Calculated properties

Ru diffusion along the Σ5 (001) twist grain boundary in fcc Rh by PBEsol (remark: the same calculation in r2SCAN missed its lab check; may depend on the cell's width) => migration barrier of the Ru interstitial or interstitialcy (along [310]) 0.60 eV, migration barrier of the Ru interstitial or interstitialcy (along [-130]) 0.60 eV
Ru grain-boundary diffusion in fcc Ir along the Σ5 (310)[001] symmetric tilt boundary by r2SCAN (remark: this method missed its lab check) => migration barrier of the Ru interstitial or interstitialcy (along [001]) 0.74 eV, migration barrier of the Ru interstitial or interstitialcy (along [1-30]) 0.71 eV